DFT results

## interstitial H in amorphous InGaZnO4 of low density (4.75 g/cm³), 168-atom sample no. 1
HISS results
remark: a learned potential made the glass; not checked against measurements
charge transition level ε(+1/-1) below the CBM using the lowest-energy site of each charge state (-1 state restricted to the hydride): -0.21 eV
depth of the thermodynamic transition level ε(+1/-1) below the CBM, using the most stable site for each charge: -0.03 eV

## Ir(111), with a quarter layer of O in fcc hollows (2×2), C atom (in C2H3O; bonded to 3 H and C) of reacted acetic acid (split into C2H3O (on Ir and O) and OH (on Ir)), coverage 0.98 per nm²
r2SCAN ΔSCF on r2SCAN+rVV10 geometries results
remark: other products may be lower
E_B(C 1s) (E_F = 0, calibrated to one experimental line): 284.60 eV

## B82-Zr2Al (P63/mmc, hexagonal), r2SCAN structure
r2SCAN + Boltzmann transport with a constant mean free path results
remark: this method missed its lab check; a component's sign depends on the scattering that is assumed
low-field ordinary Hall constant at 295 K for a field applied along the a direction (positive if hole-like): -0.057 ×10⁻¹⁰ m³/C
295 K low-field ordinary Hall coefficient (B along c, electrons negative, holes positive): 3.55 ×10⁻¹⁰ m³/C
ordinary ⟨R_H⟩ (295 K, B → 0, orientation average): 1.15 ×10⁻¹⁰ m³/C

## Al(MeCp)(CH3)2 adsorbed on Al/Sc-terminated Al3Sc(111)
rev-vdW-DF2 results
remark: this method missed its lab check; some starts fell apart, so it may be short-lived
ΔE_ads (negative for stable adsorption): -1.54 eV
E_form (ref. Al(s), CH4(g), H2(g)): 6.07 eV